First-principles data

[rVV10] Se2Ta (space group R-3m, No. 166), 2D sheet, 2 layers: energy of cleavage = 0.47 J m⁻²
[BEEF-vdW] O12Sr4TaTi3 (space group Im-3m, No. 229), neutral vacancy on the Sr sublattice (VSr), 40-atom cell, from the pure elements (remark: doubtful: it includes the strain energy of another functional's geometry): formation enthalpy = 3.45 eV
[optPBE-vdW] PbCuF4 (space group C2/m), (010) surface, 11.5 Å film: magnetic moment per atom = 0.17 μB/atom
[HISS] AsBa2SbZn(010) surface (space group P2_1/m, No. 11), 11.5 Å film (remark: doubtful: it includes the strain energy of another functional's geometry): surface energy per unit area = 0.67 J m⁻²
[DFT (PBEsol)] Ir5Co9 (space group P3m1), Mn substituting for Co (site 2 of 9), 3.7% Mn (remark: doubtful): cell parameter a = 2.615 Å, lattice parameter c = 28.37 Å, average nearest-neighbor distance at the 12-coordinate dopant site = 2.584 Å, change in cell volume per atom = 0.034 %
[HSE06 hybrid DFT] Pt2Cu3 (space group Pm), neutral Pt-on-Cu antisite (site 1 of 6), 30-atom cell, Cu-rich (remark: doubtful: it includes the strain energy of another functional's geometry): formation enthalpy = 0.36 eV
[DFT (PBEsol)] AgAl4 (space group I4/mmm, No. 139), substitutional Pd on the Ag site (PdAg), 1 in 5: energy of substitution = -1.54 eV
[HSE06 hybrid DFT] LaO6ScSnSr (space group R3, No. 146) (remark: doubtful: the cell and its end members may not have kept one structure): E_mix (ref. SrLa2SnO6 and SrSc2SnO6, both R3) = -82.76 meV/atom